crystal  system  theory  remark  result
SiO₂(101) (α-cristobalite, 4.9 single silanols/nm²)  band of the C-C stretch of CH3 bonded to C (mixed with the C-C stretch of CH2 bonded to C and Si; one mode per cell) at the reacting site after the step O-H* + Si(nPr)Cl3 → O-Si(nPr)Cl2* + HCl, 1.6 nm² per periodic cell  rev-vdW-DF2  the product may have lower forms  average bond length for the stretching mode 1.528 Å
hydroxylated m-HfO₂(001) with 7.6 bridging OH/nm²  band of the O-H stretch of hydrogen-bonded OH bonded to two Hf (the lower in wavenumber of 2 such; one mode per cell) at the reacting site after the step O-H* + MoO2Cl2 → O-MoO2Cl* + HCl, 1.1 nm² per periodic cell  rev-vdW-DF2  the product may have lower forms  average bond length for the stretching mode 1.019 Å
β-Si₃N₄(0001) (NH₂: 6.0 nm⁻², NH: 6.0 nm⁻²)  band of the N-H stretch of weakly hydrogen-bonded NH bonded to Hf and Si (one mode per cell) at the reacting site after the step N-Hf(NH2)(NEtMe)2* + NH3 → N-Hf(NH2)2(NEtMe)* + HNEtMe (earlier: Hf(NEtMe)4 binds at N-H and loses NEtMe as HNEtMe, then NH3 replaces the grafted group's NEtMe with NH2, releasing HNEtMe), 1.5 nm² per periodic cell  r²SCAN+rVV10  the product may have lower forms  average bond length for the stretching mode 1.014 Å; Cartesian force constant of the bonded pair projected onto the bond axis 41.4 eV/Å²; H···N hydrogen bond distance 2.49 Å
amorphous InGaZnO4 with 6.9 OH per nm²  band of the O-H stretch of OH bonded to Ga and In (one mode per cell) at the reacting site after the step O-HfCl3* + H2O → O-HfCl2(OH)* + HCl (earlier: HfCl4 binds at O-H and loses Cl as HCl), 1.2 nm² cell  r²SCAN+rVV10  one small patch, and a learned potential made the glass; other bonds also changed, which the equation doesn't show; the product may have lower forms  average bond length for the stretching mode 0.967 Å; Cartesian force constant of the bonded pair projected onto the bond axis 48.1 eV/Å²
otherwise H-covered Si(110)  band of the Si-H stretch of SiH bonded to three Si (one mode per cell) beside the reacting site before the step SbH3(g) → SbH2* + H* (at two bonded surface atoms (bare Si and bare Si)), 1.3 nm² cell  DFT-PBEsol  -  average bond length for the stretching mode 1.507 Å
hydroxylated α-Al2O3(0001), with 15.3 bridging OH per nm²  band of the antisymmetric C-H stretch of CH3 bonded to Si (6 modes per cell) at the reacting site before the step O-SiMe3* + TiCl4 → O-TiCl3* + SiMe3Cl (earlier: SiMe3(NMe2) binds at O-H and loses NMe2 as HNMe2), 1.4 nm² cell  rev-vdW-DF2  -  average bond length for the stretching mode 1.104 Å